Calculated properties

Formula	Functional	Remark	Terrace hopping rate per path at 25 °C [s⁻¹]	Terrace hopping rate per path at 100 °C [s⁻¹]	Terrace hopping rate per path at 250 °C [s⁻¹]	Terrace hopping rate per path at 400 °C [s⁻¹]
isolated Cu adatom at an W-alloyed B-type step edge on Cu(111) (W in alternate edge sites)	transition-state theory on RPBE with PBEsol's prefactor	the same calculation in r2SCAN+rVV10 missed its lab check on barriers; the added element's arrangement is assumed; only a scale, as the barrier is under 3 kT	3.1e+11	4.4e+11	6.8e+11	8.6e+11
adsorbed Ir monomer at a type-B step (triangular microfacet) on Rh(111)	transition-state theory on PBEsol	the same calculation in r2SCAN+rVV10 missed its lab check on barriers; the adatom is metastable, as it's lower once it enters or rearranges the surface	5.5e+07	4.6e+08	5.1e+09	1.9e+10